First-principles data

Compound & Symmetry & Theory & Bulk modulus [GPa] \\
\hline
NiV8 & I4/mmm & MEAM (force field) & 170 \\
Mn2Fe4Ga2C & P4/mmm & SevenNet-0 (machine-learned potential) & 161 \\